First-principles data

r2SCAN predicts that monoclinic Zn2Y2Cu2As3P in Cm ((001) in-plane biaxial strain of +1%) has an energy relative to the unstrained cell of 1.521 meV/atom and a mean in-plane stress, positive in tension of 1.280 GPa. optB88-vdW predicts that CsKIn2O2 in Cm (+2.4% shear strain between [001] and [010]) has an energy relative to the unstrained cell of 0.843 meV/atom and a shear stress of 0.426 GPa. SevenNet-l3i5+D3(BJ) (machine-learned potential) gives B2PSb in R3m (+2% uniaxial strain along [11-20], other dimensions held) an energy relative to the unstrained cell of 3.588 meV/atom and a uniaxial stress, positive in tension of 3.962 GPa. GFN1-xTB (tight binding) gives cubic TiRh7 in Fm-3m ((001) in-plane biaxial strain of +1%) an energy relative to the unstrained cell of 2.760 meV/atom and a mean in-plane stress, positive in tension of 2.859 GPa. GFN1-xTB (tight binding) predicts that hexagonal germanium carbide (GeC) in P-6m2 ((0001) in-plane biaxial strain of -2%) has an energy relative to the unstrained cell of 12.28 meV/atom and a mean in-plane stress, positive in tension of -8.071 GPa. MEAM (force field) predicts that rock-salt aluminum nitride ((110) in-plane biaxial strain of -3%) has an energy relative to the unstrained cell of 36.38 meV/atom and a mean in-plane stress, positive in tension of -24.58 GPa. r²SCAN+SOC predicts that rhombohedral AuSiAs in R3m (uniaxially strained by -3% along [11-20]) has an energy relative to the unstrained cell of 6.978 meV/atom and a uniaxial stress, positive in tension of -3.390 GPa. rev-vdW-DF2 predicts that HgTe in F-43m (-1% uniaxial strain along [111]) has an energy relative to the unstrained cell of 0.451 meV/atom and a uniaxial stress, positive in tension of -0.404 GPa. rigid-ion Morse (force field) predicts that trigonal BaSr2ZnSi2O8 in P-3m1 ((11-20) in-plane biaxial strain of -0.75%) has an energy relative to the unstrained cell of 0.946 meV/atom and a mean in-plane stress, positive in tension of -1.534 GPa. PBEsol predicts that Ge2SiN4 in Fd-3m (+3% biaxial strain in the (111) plane, other dimensions held) has an energy relative to the unstrained cell of 33.62 meV/atom and a mean in-plane stress, positive in tension of 17.80 GPa. BEEF-vdW gives orthorhombic SnGe3Si6 in Imm2 ((100) in-plane biaxial strain of -3%) an energy relative to the unstrained cell of 22.03 meV/atom and a mean in-plane stress, positive in tension of -4.983 GPa. MACE-MPA-0 (machine-learned potential) predicts that tetragonal WPtCu in P4/nmm ((110) plane strained biaxially by +2%, remaining dimensions unchanged) has an energy relative to the unstrained cell of 14.71 meV/atom and a mean in-plane stress, positive in tension of 7.634 GPa.